Calculated properties

[PBEsol ΔSCF on r2SCAN+rVV10 geometries] p(2×1)-O/Mo(110) (0.5 ML, threefold hollow), Si atom (bonded to 4 O) of intact adsorbed Si(OEt)4, coverage 0.89 per nm² (remark: its lab check passed, but had no case like this; at best metastable, as a reacted form is lower): EB(Si 2p3/2) (EF = 0, calibrated to one experimental line) = 102.76 eV
[rev-vdW-DF2] Ru(CH2CHCH2)2(cod) adsorbed on Ru(0001) precovered with 7.5 NH per nm², 1.59 nm² cell, cod: 1,5-cyclooctadiene (remark: this method missed its lab check on clean surfaces; the layer has a lower arrangement that the search missed): adsorption energy E_ads (negative = bound) = -0.81 eV
[RPBE//rev-vdW-DF2] the reaction CH3CHCH2* → CH2CHCH2* + H* on Ir(211) precovered with 7.3 CO per nm², 1.09 nm² cell (remark: not checked against measurements; the layer rearranges into a higher form than its reference, and a lower one may exist; the layer rearranges into a lower form than its reference; the layer has a lower arrangement that the search missed): reaction energy for separately adsorbed reactants and products = -0.04 eV
[DD-r2SCAN] zincblende gallium arsenide, nearest-neighbor S_As–Cu_Ga pair, in its lowest form at each charge: acceptor level (0/−) above Ev = 0.30 eV, pressure dependence of the (0/-1) level above EV, d(ET − EV)/dP = -4 meV/GPa, d[EC − ε(0/-1)]/dP = 118 meV/GPa
[r2SCAN-D4/SMD//B3LYP-D4 with no outer waters] the aqueous equilibrium [Hf(OH)6]²⁻ + C4H6O5 ⇌ [Hf(C4H3O5)(OH)3]²⁻ + 3 H2O, ligand, in any protonation state: L-malate (remark: not checked against measurements, and ωB97M-V/SMD's mean absolute error on binding constants is 9.3 log units): logarithm of the equilibrium constant (log_10 K) at 25 °C = 24.5
[r2SCAN on r2SCAN+rVV10 geometries] clean (110)-oriented InP surface, surface In atom (bonded to 3 P, and to C of the adsorbate; level with the adsorbate-free surface's top heavy atom) beside the adsorbed product of the step ZnEt2 → ZnEt* + Et*, coverage 0.68 per nm² (remark: the product may have lower forms): Bader charge on In in the ground state = 1.00 e, final-state partial charge on In from Bader analysis, including the charge of the core hole = 1.19 e
[HISS] interstitial-type O defect near the boundary of non-crystalline HfO2 on non-crystalline InGaZnO4, 3.8 Å into the amorphous HfO2 from interface 1, bonded to 3 Hf at charge +2, bonded to 1 Ga + 2 Hf + 1 In at charge -2 (remark: one site in one model; a metastable level in HSE06; the defect moves or rebonds away from this site; not converged with the cell's size; the same calculation in HSE06 missed its lab check): ε(+2/+1) − E_VBM, a-InGaZnO4 = 2.50 eV
[LC-ωPBE-D3(BJ)/SMD//B3LYP-D4] Ga–N bond-breaking step in the wet etching of GaN (modeled by the Ga(OH)2(H2O)-NHGa(OH)2(H2O) cluster) by CH3COOH(aq), 3 further explicit waters, etchant at 1 mol/L, a path on which the metal first binds the new group (remark: this method missed its lab check; the change with temperature is unreliable; the metal has fewer neighbors than in many solids, so may react far more easily than its film; the metal may hold too few waters; ωB97M-V's barriers on metals are below measured ones; forms with a further bridge, which can be much lower, were left out): log10 k (Eyring, per bond, k in s⁻¹, 80 °C, 1 M etchant) = 4.0
[r2SCAN+rVV10] Pt(MeCp)Me3 adsorbed on fluorinated bixbyite In2O3(111), with 3.4 bridging F per nm², coverage 0.56 per nm², intact (remark: not checked against measurements): adsorption energy (negative if bound) = -1.27 eV
[PBEsol on rescaled r2SCAN geometries] Al [Fm-3m], Ru-H pair (Ru on Al's site and interstitial H), 108-site supercell, 1.68 Å apart, sharing 4 host neighbours, H beside 5 Al (remark: not checked against measurements): Eb (positive if bound) = 0.019 eV
[r2SCAN+rVV10] H-free amorphous silicon oxycarbide with 9 at.% C (Si42C10O64 model), reaction Si-O + CH3OH → Si-OCH3 + H-O of one molecule with one Si-O bond, at one 1.66 Å bond picked as typical, with the attacked Si bonded to 3 O and 1 C, and the leaving O to 2 Si at an angle of 129° to the bond, before the molecule comes (remark: the glass is a bond-switching model): attacked-Si Bader charge = 3.14 e, AIM charge on the departing oxygen atom = -1.63 e
[RPBE] diffusion of the pair of substitutional P and a vacancy on Si sites along the (011) twin boundary in MnP-type NiSi (remark: not checked against measurements): E_seg relative to the same defect in bulk NiSi (negative = bound) = -0.25 eV
[r²SCAN] zirconium disilicide [Cmcm], Sn_Zr defect (remark: not checked against measurements): solution energy of Sn relative to bulk Sn and bulk Zr = 5.22 eV
[r²SCAN] rock salt Al0.75Sc0.25N with compensating vacancies on 2.08% of the cation sites and compensating vacancies on 2.08% of the N sites, stress-free, one quasi-random Al35Sc12N47 cell: a-axis lattice parameter = 4.182 Å
[HSE] α-alumina, nearest-neighbor V_O–C_Al pair, net spin 1 μB at charge 0 and 2 μB at charge -1 (remark: it has rearranged away from the named sites; one charge is never the lowest (negative U); the same atoms are lower as another defect; the carrier changes its orbital on the way; one vibration describes it poorly; from an extrapolated curve; such barriers missed their lab check, and real ones can be far lower): classical electron trapping barrier from configuration-coordinate potential energy curves, defect charge 0 before capture = 0.08 eV
[r²SCAN] vanadium disilicide [P6222], He_i defect, most stable site, He next to 1 V and 2 Si, He taken from He gas (remark: not checked against measurements): heat of solution without zero-point correction = 5.23 eV, heat of solution with zero-point correction = 5.35 eV
[optB88-vdW//rev-vdW-DF2] surface decomposition of MoO2I2* to MoO2I* + I* on the Si termination of Mo5Si3(110) (remark: this method puts whole depositions too far uphill): reaction energy for separately adsorbed reactants and products = -0.74 eV
[r2SCAN-D4/SMD//B3LYP-D4 with no outer waters] aqueous conversion of [WO(C2HO4)(C2O4)2(H2O)]⁻ (pentagonal bipyramidal, singlet, ligand bound by 5 carboxyl O, protonated at carboxyl O) to [WO(C2HO4)(C2O4)2]⁻ (pentagonal bipyramidal, singlet, ligand bound by 6 carboxyl O, protonated at carboxyl O), balanced by liquid water; ligand, in any protonation state: oxalate (remark: not checked against measurements): standard free energy change ΔG° at 25 °C = -2.9 kJ mol⁻¹
[HSE] antiferrodistortive strontium titanate, Au_Ti defect, charge -2, spin 1/2, about C1 symmetry, nucleus: Au with 6 O at 2.09 to 2.33 Å, part of the defect and with the most spin (remark: this charge is never the stable one; some of the distortion may be the host's own): ∫(ρ↑ − ρ↓) dV over the atom's Voronoi cell = 0.562 electrons, s contribution to the site's PAW-sphere spin magnetisation = -0.012 electrons, l = 1 component of the spin population in the atom's PAW sphere = -0.007 electrons, d contribution to the site's PAW-sphere spin magnetisation = 0.579 electrons
[r2SCAN+rVV10] polar orthorhombic (Pca21) Hf0.5Zr0.5O2 with Al on 6.25% of the cation sites and compensating vacancies on 1.56% of the O sites, (001) film at +1% biaxial strain, one quasi-random Hf15Zr15Al2O63 cell, uniform polarization reversal through the tetragonal structure (remark: the tetragonal structure is distorted): average anion displacement during polarization switching, measured against the cations = 0.439 Å, path-averaged Z* per anion = -1.92 e
[CCSD(T)//ωB97X-D3(BJ)] homogeneous gas reaction RhH(CO)4 + SiHCl → Rh(SiH2Cl)(CO)4 (bond insertion) (remark: the same calculation in ωB97M-V missed its lab check on transition metals' reaction enthalpies): enthalpy of reaction at 298 K = -238.6 kJ mol⁻¹
[r²SCAN] zirconium carbide [Fm-3m], in tension along [111], other stresses relaxed (remark: past the first instability in r2SCAN): volumetric strain at a tensile strain of 17.5% = 11.9 %, volumetric strain at a tensile strain of 20% = 13.7 %, volumetric strain at a tensile strain of 22.5% = 15.4 %, volumetric strain at a tensile strain of 25% = 17.1 %, volumetric strain at a tensile strain of 27.5% = 18.8 %, volumetric strain at a tensile strain of 30% = 20.5 %
[HISS] 2H-WSe2 [P63/mmc], Ti on W's site, net spin 0 μB at charge 0 and 1 μB at charge -1 (remark: the spin is unsure): configuration coordinate displacement ΔQ for the 0/-1 transition = 1.39 amu^½ Å, maximum atomic displacement between charge states 0 and -1 = 0.06 Å
[ωB97X-D3(BJ)] GeH4 + CH3SH → GeH3SCH3 + H2 (gas-phase protonolysis): Ge–H interatomic distance for the bond that reacts in the first reactant = 1.53 Å, Ge–H Mayer bond order in the first reactant (reacting bond) = 0.96, net charge on the Ge atom in reactant 1 by Hirshfeld partitioning = 0.24 e, internuclear distance of the reacting H–S bond in the second reactant = 1.34 Å, Mayer bond order (MBO) of the reactive H–S bond in the second reactant = 0.98
[DD-PBE0 on HSE06 geometries] β-Ga2O3 [C2/m], Tc on Ga's site, charge +3, spin 1/2, on the Ga site with 4 O at a mean 1.84 Å, about Cs symmetry, nucleus: O with 1 Tc at 1.75 Å and 1 Ga at 2.18 Å, 1.75 Å from the atom with the most spin: isotropic hyperfine parameter a for ¹⁷O = -3.08 MHz, A_dip(¹⁷O) (A∥ = A_iso + 2A_dip) = -12.5 MHz, ¹⁷O quadrupole coupling constant = 3.41 MHz, ∫(ρ↑ − ρ↓) dV over the atom's Voronoi cell = 0.048 electrons
[TASK] N on Si's site with added H near the interface of SiO2 on Si0.75Ge0.25(001) strained to Si, 3.8 Å into the Si0.75Ge0.25 from interface 1 (remark: one site in one model; shallow levels aren't counted; the passivant doesn't stay bonded at the defect): equilibrium defect charge state across the full band gap of Si0.75Ge0.25 = 0.00 e
[ωB97M-V on a saddle from the learned potential OrbMol-v2] gas-phase silylation reaction RhCl3 + Si2Cl6 → Rh(SiCl3)Cl2 + SiCl4 (remark: not checked against measurements; DFT didn't confirm this saddle; a ground state's spin is unsure): relative electronic energy ΔE of the singlet TS (separated reactants as zero) = 75.1 kJ mol⁻¹
[LAK ΔSCF on r2SCAN geometries] amorphous GaZnO_x (Ga/Zn = 1/2), Zn atom (with a share of the trapped electrons; neighbours O at 1.96 and 2.01 Å; nearest metal Zn at 2.45 Å; 1.54 Å from the defect) at an O vacancy with one H 3.9 Å away (charge -1; as H on metal; the missing O was bonded to 1 Ga and 3 Zn; the metals nearest to the vacant site are Zn at 1.5 Å, Zn at 1.6 Å, Zn at 1.8 Å, Zn at 2.0 Å and Zn at 3.3 Å) (remark: not checked against measurements; a learned potential made the glass; metals trap two of the electrons, and in HSE06 such forms are almost never as stable as charge +1; without the cell's charged background, about 0.2 eV higher per unit of positive charge): zinc 2p core-level binding energy minus its mean value in the film without defects = 0.52 eV
[B2GP-PLYP-D3(BJ)//ωB97X-D3(BJ)] gaseous PMe2(tBu), name: (tert-butyl)dimethylphosphine: VIE = 8.13 eV
[HSE06 on r2SCAN geometries] amorphous InZnO_x (In/Zn = 2/1), In atom (bonded to 5 O; 2.55 Å from the defect) at interstitial H (charge +1; as a hydroxyl; nearest metals Zn at 2.5 Å, In at 2.6 Å, In at 2.6 Å, Zn at 2.7 Å and In at 2.8 Å) (remark: such values missed their lab check, which had only other elements; a learned potential made the glass): ¹¹⁵In quadrupole coupling C_Q (eQV_zz/h) = -154 MHz
[r²SCAN] β-Ga2O3 (C2/m) with Re on 4.17% of the Ga sites (1.6×10²¹ cm⁻³), periodic array of neutral dopants, site beside 6 O, at the undoped r2SCAN lattice, site symmetry m, no spin-orbit coupling (remark: not checked against measurements; one dopant per cell can't show mixed charge states; dopant states pin the Fermi level, so the carrier count is an estimate): number of conduction-band electrons per donor = 0.22
[r²SCAN] zincblende zinc sulfide [F-43m], S_Zn defect, charge +2, Cs symmetry, local vibrational mode: the 3rd highest of 3 found about its light atoms, mostly of atoms other than the defect's S, in a phonon gap (remark: the structure may be metastable in r2SCAN; the ground state's spin is unsure; the defect has a further local mode, which wasn't calculated): modal KE fraction (S neighbor, 1.98 Å from defect S) = 0.36, fraction of the mode's kinetic energy on a nearby Zn atom (larger contribution of 2 such atoms) = 0.10, mode kinetic energy fraction on the smaller contributor of 2 nearby Zn atoms = 0.10, KE(defect S)/KE(mode) = 0.07